| crystal | system | method | remark | result |
|---|---|---|---|---|
| bare (110) face of tungsten | reaction [C11H26NSi]* + Hf(NMe2)4 → NMe2* + [C11H26NSi]Hf(NMe2)3* (Hf(NMe2)4 = tetrakis(dimethylamido)hafnium) at a full inhibitor layer of (dimethylamino)dimethyl(octyl)silane (bound by SiMe2(nOct)(NMe2) → SiC11H26N* + CH3*; 1.3 per nm²), 1.48 nm² periodic slab, gas held at 10 Pa | transition-state theory on r²SCAN+rVV10 | not checked against measurements; from a constrained structure, not a true saddle; the final products' energy is unknown; with estimated vibrations | log10 of the net rate per site in s⁻¹, ignoring competing reactions (150 °C) -28.8; log10 of the net rate per site in s⁻¹, ignoring competing reactions (250 °C) -24.6; log10 of the net rate per site in s⁻¹, ignoring competing reactions (350 °C) -21.7 |
| bare TiN(100) slab | reaction [C4H9S]* + Si2Cl6 → Cl* + [C4H9S]Si(SiCl3)Cl2 at a full inhibitor layer of butanethiol (bound by BuSH → C4H9S* + ½ H2; 5.6 per nm²), 1.78 nm² periodic slab, gas held at 10 Pa | transition-state theory on rev-vdW-DF2//r²SCAN+rVV10 | not checked against measurements; from a constrained structure, not a true saddle; the final products' energy is unknown; the reference layer relaxed to a lower form; the top may be a constrained point on the way into the layer; with estimated vibrations | log10 of the net rate per site in s⁻¹, ignoring competing reactions (250 °C) -33.5; log10 of the net rate per site in s⁻¹, ignoring competing reactions (400 °C) -26.3; log10 of the net rate per site in s⁻¹, ignoring competing reactions (550 °C) -21.7 |
| bare (111) face of copper | reaction Si(OH)(OtBu)3 → C12H27O4Si* + H* (by O-H scission; Si(OH)(OtBu)3 = tris(tert-butoxy)(hydroxy)silane), 1.48 nm² periodic slab, gas held at 10 Pa | transition-state theory on optB88-vdW//r²SCAN+rVV10 | r2SCAN+rVV10 missed its lab check on sticking probabilities; assumes that the H is carried off | log10 of the net rate per site in s⁻¹, ignoring competing reactions (150 °C) 2.5; log10 of the net rate per site in s⁻¹, ignoring competing reactions (250 °C) 1.8; log10 of the net rate per site in s⁻¹, ignoring competing reactions (350 °C) 1.3; log10 of the net rate per site in s⁻¹, ignoring competing reactions (450 °C) 0.9 |
| bare Ru(10-10) | reaction MoCl5 → MoCl4* + Cl* at a full inhibitor layer of aniline (bound by aniline → C6H6N* + ½ H2; 3.3 per nm²), less one molecule per cell,, 0.92 nm² cell, gas at 10 Pa | transition-state theory on optB88-vdW//r²SCAN+rVV10 | not checked against measurements; its electronic state is in doubt; r2SCAN+rVV10's magnetism here may be an artefact; the inhibitors move aside, over an unknown barrier; the product can fall back, so it assumes a further step that takes 1 s; with estimated vibrations | log10 of the net rate per site in s⁻¹, ignoring competing reactions (250 °C) 0.8; log10 of the net rate per site in s⁻¹, ignoring competing reactions (400 °C) 0.6; log10 of the net rate per site in s⁻¹, ignoring competing reactions (550 °C) 0.5 |
| Si0.5Ge0.5(100) surface with each dimer's Si bearing OH and its Ge bearing H, on alternate sides of the dimer row | reaction MoO2Cl2 → MoOCl2(H)* + O* (in which the surface's Si-Ge bond parts, with what it took from the surface in brackets) at a full inhibitor layer of (dimethylamino)trimethylsilane (bound by SiMe3(NMe2) + H* → SiC3H9* + C2H7N; 3.3 per nm²), less one molecule per cell,, 1.22 nm² periodic slab, gas held at 10 Pa | transition-state theory on HSE06-D3(BJ)//r²SCAN+rVV10 | not checked against measurements; a structure isn't fully relaxed; from a constrained structure, not a true saddle; one random arrangement of the alloy; other bonds change too; the product can fall back, so it assumes a further step that takes 1 s; with estimated vibrations | log10 of the net rate per site in s⁻¹, ignoring competing reactions (250 °C) -3.5; log10 of the net rate per site in s⁻¹, ignoring competing reactions (400 °C) -4.2; log10 of the net rate per site in s⁻¹, ignoring competing reactions (550 °C) -6.1 |
| amorphous HfO2 surface bearing 6.7 OH groups per nm² | reaction [C2H2N3]* + HfCp(NMe2)3 → NMe2* + [C2H2N3]Hf(C5H5)(NMe2)2* (HfCp(NMe2)3 = (cyclopentadienyl)tris(dimethylamido)hafnium) at a full inhibitor layer of 1,2,4-triazole (bound by triazole + OH* → C2H2N3* + H2O; 4.2 per nm²), 1.19 nm² periodic slab, gas held at 10 Pa | transition-state theory on r²SCAN+rVV10 | not checked against measurements; an unconfirmed saddle; one patch of a glass that a learned potential made; the product can fall back, so it assumes a further step that takes 1 s; with estimated vibrations | log10 of the net rate per site in s⁻¹, ignoring competing reactions (150 °C) -20.0; log10 of the net rate per site in s⁻¹, ignoring competing reactions (250 °C) -17.5; log10 of the net rate per site in s⁻¹, ignoring competing reactions (350 °C) -16.4 |
| (101)-oriented α-cristobalite SiO2 capped with 4.9 NH2 per nm² of surface | reaction N-H* + MoOCl4 → N-MoCl4(OH)*, 1.63 nm² periodic slab, gas held at 10 Pa | transition-state theory on HSE06-D3(BJ)//r²SCAN+rVV10 | r2SCAN+rVV10 missed its lab check on sticking probabilities; includes a surface proton's move; other bonds change too; the product can fall back, so it assumes a further step that takes 1 s; the saddle may be that of another motion; the slab has a lower form; the surface is metastable, as it has a lower form; with estimated vibrations | log10 of the net rate per site in s⁻¹, ignoring competing reactions (150 °C) -17.4; log10 of the net rate per site in s⁻¹, ignoring competing reactions (250 °C) -15.7; log10 of the net rate per site in s⁻¹, ignoring competing reactions (350 °C) -15.5; log10 of the net rate per site in s⁻¹, ignoring competing reactions (450 °C) -15.4 |
| amorphous Ta2O5 with 4.7 OH per nm² | reaction O-H* + MoCl5 → O-MoCl4* + HCl at a full inhibitor layer of trimethoxy(propyl)silane (bound by Si(nPr)(OMe)3 + H* → SiC5H13O2* + CH4O; 1.6 per nm²), less one molecule per cell,, 1.27 nm² cell, gas at 10 Pa | transition-state theory on optB88-vdW//r²SCAN+rVV10 | not checked against measurements; one patch of a glass that a learned potential made; the slab has a lower form; with estimated vibrations | log10 of the net rate per site in s⁻¹, ignoring competing reactions (250 °C) 4.1; log10 of the net rate per site in s⁻¹, ignoring competing reactions (400 °C) 4.1; log10 of the net rate per site in s⁻¹, ignoring competing reactions (550 °C) 4.0 |
| Si(100)-(2×1), with one OH and one H on each dimer, and every OH on the same side of the row | reaction O-H* + MoCl5 → O-MoCl4* + HCl at a full inhibitor layer of (dimethylamino)trimethylsilane (bound by SiMe3(NMe2) + H* → SiC3H9* + C2H7N; 3.4 per nm²), less one molecule per cell,, 1.18 nm² cell, gas at 10 Pa | transition-state theory on HSE06-D3(BJ)//r²SCAN+rVV10 | not checked against measurements; an electron may have moved between the precursor and the surface; its electronic state is in doubt; with estimated vibrations | log10 of the net rate per site in s⁻¹, ignoring competing reactions (250 °C) -4.3; log10 of the net rate per site in s⁻¹, ignoring competing reactions (400 °C) -3.7; log10 of the net rate per site in s⁻¹, ignoring competing reactions (550 °C) -3.3 |
| disordered RuO2 layer on Ru(0001), with 3.8 OH per nm² (a model of ruthenium's native oxide) | reaction O-H* + Hf(NMe2)4 → O-Hf(NMe2)3* + HNMe2 (Hf(NMe2)4 = tetrakis(dimethylamido)hafnium) at a full inhibitor layer of 3-hexyne (bound by hexyne → C6H10*; 0.6 per nm²), 1.57 nm² cell, gas at 10 Pa | transition-state theory on r²SCAN+rVV10 | not checked against measurements; an unconfirmed saddle; one patch of a glass that a learned potential made; the separated products may be too high; with estimated vibrations | log10 of the net rate per site in s⁻¹, ignoring competing reactions (150 °C) 4.1; log10 of the net rate per site in s⁻¹, ignoring competing reactions (250 °C) 4.1; log10 of the net rate per site in s⁻¹, ignoring competing reactions (350 °C) 4.0 |
| bare Mo(110) | reaction 2 SiC4H11O3* → Si2C4H13O6* + C4H9* at a full inhibitor layer of butyltrihydroxysilane (bound by Si(nBu)(OH)3 → SiC4H11O3* + ½ H2; 5.2 per nm²), 1.54 nm² cell | transition-state theory on r²SCAN+rVV10 | this method missed its lab check on layers' densities and losses; from a constrained structure, not a true saddle; other bonds change too; the product can fall back, so it assumes a further step that takes 1 s; the products may lie far above their lowest places; with estimated vibrations | log10 of the net rate per site in s⁻¹, ignoring competing reactions (150 °C) -23.0; log10 of the net rate per site in s⁻¹, ignoring competing reactions (250 °C) -18.6; log10 of the net rate per site in s⁻¹, ignoring competing reactions (350 °C) -15.6; log10 of the net rate per site in s⁻¹, ignoring competing reactions (450 °C) -13.4 |
| wurtzite CoO(0001) with 5.7 bridging OH per nm² (a model of cobalt's native oxide), carrying the product of MoO2Cl2 → MoO2Cl* + Cl* | reaction MoO2Cl* + H2 → MoHO2* + HCl, 1.40 nm² cell, gas at 10 Pa | transition-state theory on r²SCAN+rVV10 | not checked against measurements | log10 of the net rate per site in s⁻¹, ignoring competing reactions (150 °C) -12.0; log10 of the net rate per site in s⁻¹, ignoring competing reactions (250 °C) -9.3; log10 of the net rate per site in s⁻¹, ignoring competing reactions (350 °C) -7.4; log10 of the net rate per site in s⁻¹, ignoring competing reactions (450 °C) -6.1 |
| amorphous MoO3 with 4.1 OH per nm² (a model of molybdenum's native oxide), carrying the product of O-H* + Ru(EtCp)(dmpd) → O-Ru(EtCp)* + Hdmpd | reaction Ru(EtCp)* + H2 → RuH* + EtCpH, 1.46 nm² periodic slab, gas held at 10 Pa | transition-state theory on optB88-vdW//r²SCAN+rVV10 | not checked against measurements; from a constrained structure, not a true saddle; one patch of a glass that a learned potential made; the precursor's own reaction is doubtful; with estimated vibrations | log10 of the net rate per site in s⁻¹, ignoring competing reactions (150 °C) -19.6; log10 of the net rate per site in s⁻¹, ignoring competing reactions (250 °C) -14.4; log10 of the net rate per site in s⁻¹, ignoring competing reactions (350 °C) -10.9; log10 of the net rate per site in s⁻¹, ignoring competing reactions (450 °C) -8.4 |
| clean (001) surface of C54-TiSi2 | reaction [C2H3O2]* + Hf(NMe2)4 → NMe2* + [C2H3O2]Hf(NMe2)3* (Hf(NMe2)4 = tetrakis(dimethylamido)hafnium) at a full inhibitor layer of acetic acid (bound by AcOH → C2H3O2* + H*; 3.2 per nm²), less one molecule per cell,, 1.57 nm² periodic slab, gas held at 10 Pa | transition-state theory on r²SCAN+rVV10 | not checked against measurements; an unconfirmed saddle; the product can fall back, so it assumes a further step that takes 1 s; the slab has a lower form; with estimated vibrations | log10 of the net rate per site in s⁻¹, ignoring competing reactions (150 °C) -11.9; log10 of the net rate per site in s⁻¹, ignoring competing reactions (250 °C) -9.3 |
| hydroxylated monoclinic ZrO2(-111), with 4.5 bridging OH per nm², carrying the product of O-H* + Ru(dmpd)2 → O-Ru(dmpd)* + Hdmpd | reaction Ru(dmpd)* + H2 → RuH* + Hdmpd, 1.33 nm² periodic slab, gas held at 10 Pa | transition-state theory on optB88-vdW//r²SCAN+rVV10 | not checked against measurements; a structure isn't fully relaxed; includes a rearrangement of the surface; the precursor's own reaction is doubtful; the product can fall back, so it assumes a further step that takes 1 s; with estimated vibrations | log10 of the net rate per site in s⁻¹, ignoring competing reactions (150 °C) -13.8; log10 of the net rate per site in s⁻¹, ignoring competing reactions (250 °C) -13.3; log10 of the net rate per site in s⁻¹, ignoring competing reactions (350 °C) -12.9; log10 of the net rate per site in s⁻¹, ignoring competing reactions (450 °C) -12.7 |
| amorphous Al2O3 surface bearing 7.2 OH groups per nm² | reaction O-H* + MoO2Cl2 → O-MoO2Cl* + HCl at a full inhibitor layer of (dimethylamino)dimethyl(octyl)silane (bound by SiMe2(nOct)(NMe2) + H* → SiC10H23* + C2H7N; 2.7 per nm²), 1.11 nm² periodic slab, gas held at 10 Pa | transition-state theory on ωB97M-V//r²SCAN+rVV10 | not checked against measurements; an unconfirmed saddle; one patch of a glass that a learned potential made; the slab has a lower form; with estimated vibrations | log10 of the net rate per site in s⁻¹, ignoring competing reactions (250 °C) -7.4; log10 of the net rate per site in s⁻¹, ignoring competing reactions (400 °C) -6.2; log10 of the net rate per site in s⁻¹, ignoring competing reactions (550 °C) -5.4 |
| a-Si2N2O surface with 1.7 NH2 nm⁻², 3.4 OH nm⁻² and 3.4 NH nm⁻² | reaction O-H* + Hf(MeCp)2Me(OMe) → O-Hf(MeCp)2Me* + MeOH (Hf(MeCp)2Me(OMe) = methoxo(methyl)bis(methylcyclopentadienyl)hafnium), 1.18 nm² periodic slab, gas held at 10 Pa | transition-state theory on rev-vdW-DF2//r²SCAN+rVV10 | this method missed its lab check on sticking probabilities; its edge-sharing tetrahedra may be unusually reactive; one patch of a glass that a learned potential made; the slab has a lower form | log10 of the net rate per site in s⁻¹, ignoring competing reactions (150 °C) 0.1; log10 of the net rate per site in s⁻¹, ignoring competing reactions (250 °C) -0.7; log10 of the net rate per site in s⁻¹, ignoring competing reactions (350 °C) -1.2; log10 of the net rate per site in s⁻¹, ignoring competing reactions (450 °C) -1.6 |
| amorphous WO3, OH coverage 4.1 nm⁻² (native WOx model) | reaction MoCl5 → MoCl4* + Cl* at a full inhibitor layer of ethanol (bound by EtOH + OH* → C2H5O* + H2O; 3.4 per nm²), less one molecule per cell,, 1.46 nm² periodic slab, gas held at 10 Pa | transition-state theory on optB88-vdW//r²SCAN+rVV10 | not checked against measurements; a lower path may exist; one patch of a glass that a learned potential made; the product can fall back, so it assumes a further step that takes 1 s; the top may be a constrained point on the way into the layer; with estimated vibrations | log10 of the net rate per site in s⁻¹, ignoring competing reactions (250 °C) -3.3; log10 of the net rate per site in s⁻¹, ignoring competing reactions (400 °C) -5.6; log10 of the net rate per site in s⁻¹, ignoring competing reactions (550 °C) -7.0 |
| clean CoSi2(111) terminated by a Si-Co-Si trilayer | reaction [C6H6N]* + Ru(tmm)(CO)3 → [C6H6N]Ru(tmm)(CO)2* + CO (Ru(tmm)(CO)3 = tricarbonyl(trimethylenemethane)ruthenium) at a full inhibitor layer of aniline (bound by aniline → C6H6N* + H*; 3.6 per nm²), less one molecule per cell,, 1.10 nm² periodic slab, gas held at 10 Pa | transition-state theory on rev-vdW-DF2//r²SCAN+rVV10 | not checked against measurements; a lower path may exist; from a constrained structure, not a true saddle; with estimated vibrations | log10 of the net rate per site in s⁻¹, ignoring competing reactions (150 °C) -24.4; log10 of the net rate per site in s⁻¹, ignoring competing reactions (250 °C) -20.3; log10 of the net rate per site in s⁻¹, ignoring competing reactions (350 °C) -17.5 |
| β-Si3N4(0001) with Cl and NH coverages of 6.0 and 6.0 nm⁻² | reaction Cl* + Hf(NMe2)4 → NMe2* + HfCl(NMe2)3 (Hf(NMe2)4 = tetrakis(dimethylamido)hafnium), 1.50 nm² periodic slab, gas held at 10 Pa | transition-state theory on optB88-vdW//r²SCAN+rVV10 | r2SCAN+rVV10 missed its lab check on sticking probabilities | log10 of the net rate per site in s⁻¹, ignoring competing reactions (150 °C) -22.9; log10 of the net rate per site in s⁻¹, ignoring competing reactions (250 °C) -19.8; log10 of the net rate per site in s⁻¹, ignoring competing reactions (350 °C) -17.7; log10 of the net rate per site in s⁻¹, ignoring competing reactions (450 °C) -16.1 |
| bare cubic TaN(100), distorted | reaction HfCl4 → HfCl3* + Cl* at a full inhibitor layer of ethanol (bound by EtOH → C2H5O* + ½ H2; 7.8 per nm²), 1.54 nm² cell, gas at 10 Pa | transition-state theory on optB88-vdW//r²SCAN+rVV10 | not checked against measurements; from a constrained structure, not a true saddle; its electronic state is in doubt; the final products' energy is unknown; the ideal slab's distortion is peculiar to this cell; with estimated vibrations | log10 of the net rate per site in s⁻¹, ignoring competing reactions (150 °C) -40.4; log10 of the net rate per site in s⁻¹, ignoring competing reactions (250 °C) -32.9; log10 of the net rate per site in s⁻¹, ignoring competing reactions (350 °C) -27.7 |